First-principles data

1. LaPtGe2 [Cmcm], (001) surface, 4.4 Å film: HISS workfunction 4.13 eV
2. AlFe3Ge(10-11) surface [R-3m, no. 166], 4.2 Å film: HISS (remark: doubtful) workfunction 4.34 eV
3. SrAuBi [P-6m2], (11-20) surface, 11.9 Å film: HLE17 workfunction 3.98 eV
4. AlZnPdBa(11-20) surface [R3m, no. 160], 4.4 Å film: r2SCAN workfunction 3.07 eV
5. Sr6MgAg [I4/mmm], (100) surface, 14.3 Å film: PBEsol workfunction 2.69 eV
6. Mo2Ta2CN(11-20) surface [P-3m1, no. 164], 9.3 Å film: PBEsol workfunction 3.96 eV
7. NiCu2Al [I4/mmm], (100) surface, 5.3 Å film: PBEsol workfunction 4.64 eV
8. PuBi [Fm-3m], (110) surface, 8.9 Å film: PBEsol (remark: not the ground state) workfunction 3.91 eV
9. RhMoP(010) surface [Pnma, no. 62], 5.8 Å film: r2SCAN workfunction 4.78 eV
10. PtIrTe6(11-20) surface [R-3, no. 148], 13.1 Å film: HSE06 workfunction 4.62 eV
11. Rh4Sc(110) surface [I4/m, no. 87], 4.3 Å film: SCAN+rVV10 workfunction 4.56 eV
12. PdAu6In2 [C2/m], (010) surface, 4.1 Å film: PBEsol (remark: doubtful: the cells may differ in a second way, such as a distortion that only some of them made, so their differences needn't come from the stated change) workfunction 4.55 eV
13. PbAu2Y2(100) surface [P4_2/mnm, no. 136], 4.0 Å film: HSE06 workfunction 3.91 eV
14. PdRhAs, film, in (10-10) orientation,, about 11 Å thick (on the ordered crystal's own axes), with Ni for the outermost Pd: HSE06 workfunction 4.77 eV
15. Au2Ti(101) surface [I4/mmm, no. 139], 6.3 Å film: HISS workfunction 4.63 eV
16. Ga2In4Sr3(010) surface [C2/m, no. 12], 9.7 Å film: r2SCAN workfunction 3.62 eV